Ca2Pd3Ge in R-3m, (0001) surface, ending in Ge over Ca | r²SCAN | E<sub>vac</sub> − E<sub>F</sub> 3.17 eV
Fe<sub>7</sub>Ta<sub>6</sub>(0001) surface in R-3m, terminated by Ta over 3 Fe | r²SCAN | E<sub>vac</sub> − E<sub>F</sub> 3.47 eV
NaCl-type ScS(100) surface, terminated by ScS over ScS | r²SCAN | E<sub>vac</sub> − E<sub>F</sub> 2.73 eV
Ir<sub>2</sub>ScY(100) surface in P4/mmm, terminated by 2 Ir over YSc | r²SCAN | E<sub>vac</sub> − E<sub>F</sub> 4.43 eV
Sn<sub>2</sub>AgSb<sub>3</sub>(11-1) surface in Cc, terminated by a half-occupied layer of AgSn over Sb and Sb | r²SCAN+rVV10 | E<sub>vac</sub> − E<sub>F</sub> 4.54 eV
Zr<sub>2</sub>SbP(10-10) surface in P6<sub>3</sub>/mmc, terminated by Sb (out of Zr<sub>2</sub>Sb) over 2 Zr (out of Zr<sub>2</sub>Sb) and 2 P | r²SCAN | E<sub>vac</sub> − E<sub>F</sub> 4.20 eV
RhV(100) surface in Cmmm, terminated by V over V | r²SCAN | E<sub>vac</sub> − E<sub>F</sub> 4.02 eV
InZnCaSr(111) surface in F-43m, terminated by Zn over Ca | r²SCAN | E<sub>vac</sub> − E<sub>F</sub> 3.25 eV
FePd3Pt4 in I4/mmm, (101) surface, ending in half a plane of Pd over Pt, Pd and Pt | r²SCAN | E<sub>vac</sub> − E<sub>F</sub> 5.07 eV
Ga<sub>2</sub>NiY(001) surface in Cmcm, terminated by Ga over YNi | r²SCAN | E<sub>vac</sub> − E<sub>F</sub> 4.24 eV
Ir<sub>3</sub>MnCa<sub>2</sub>(0001) surface in R-3m, terminated by Mn over Ca | r²SCAN | E<sub>vac</sub> − E<sub>F</sub> 3.29 eV
Sc<sub>2</sub>SbSe(001) surface in Pnma, terminated by Sc over Sb | r²SCAN | E<sub>vac</sub> − E<sub>F</sub> 2.43 eV
InPd<sub>6</sub>Ti(101) surface in P4/mmm, terminated by 0.5 Pd (out of 2 Pd) over PdIn, 2 Pd and TiPd | r²SCAN | E<sub>vac</sub> − E<sub>F</sub> 4.29 eV
YbPrSe<sub>3</sub>(011) surface in Cmcm, terminated by Se over Se, Se and Pr<sub>2</sub>Yb<sub>2</sub> | r²SCAN+rVV10 | E<sub>vac</sub> − E<sub>F</sub> 6.09 eV
RuCa<sub>2</sub>O<sub>4</sub>(11-1) surface in P2<sub>1</sub>/c, terminated by O over Ca | r²SCAN | E<sub>vac</sub> − E<sub>F</sub> 3.41 eV
CsCl-type LaHg in Pm-3m, (100) surface, ending in Hg over La | r²SCAN | E<sub>vac</sub> − E<sub>F</sub> 4.07 eV